First-principles data

compound & space group & theory & result \\
\hline
PdPtCu & I4mm & DFT-r2SCAN & shear modulus 59.4 GPa; Young's modulus 162 GPa; Poisson ratio 0.37; density 14.5 g/cm³; hydrostatic bulk modulus 204 GPa; universal anisotropy index 1.4 \\
AcNiSbH & P3m1 & DFT-r2SCAN & quadrupole coupling size (H) 0.038 MHz; highest NQR line (H) 0.029 MHz \\
intermetallic TiPd5 & Cmmm & DFT-r2SCAN & shear modulus 70.3 GPa; Young's modulus 188 GPa; Poisson ratio 0.33; density 10.8 g/cm³; hydrostatic bulk modulus 188 GPa; universal anisotropy index 0.92 \\
ZrNb2Mn3 & P4/mmm & DFT-r2SCAN & electrons per atom (filled shells, Zr 4d) 3.2; band centre from the Fermi level (filled shells, Zr 4d) -1.76 eV; electrons per atom (filled shells, Nb 4d) 4.4; band centre from the Fermi level (filled shells, Nb 4d) -2.29 eV; electrons per atom (filled shells, Mn 3d) 5.7; band centre from the Fermi level (filled shells, Mn 3d) -2.34 eV \\
intermetallic Ti4AgBi & Cmmm & DFT-r2SCAN & resistivity times mean free path along worst axis 108 ×10⁻¹⁶ Ω m² \\
Ta2Ir2AlSb (tantalum iridium aluminum antimonide) & I-42d & DFT-r2SCAN & bulk modulus 199 GPa \\
MgGeTeO6 & P-31c & DFT-r2SCAN & electrons per atom (filled shells, Ge 4s) 0.6; band centre from the valence band top (filled shells, Ge 4s) -7.37 eV; electrons per atom (filled shells, Ge 4p) 0.9; band centre from the valence band top (filled shells, Ge 4p) -4.39 eV; electrons per atom (filled shells, Te 5s) 0.7; band centre from the valence band top (filled shells, Te 5s) -9.42 eV \\
KNaY2F8 (potassium sodium yttrium fluoride) & Pmmm & r2SCAN shifted to the HSE06 gap & refractive index at long wavelengths 1.46; electronic permittivity 2.13; refractive index at 589 nm 1.47; birefringence at long wavelengths 0.010; birefringence at 589 nm 0.010; Abbe number 100 \\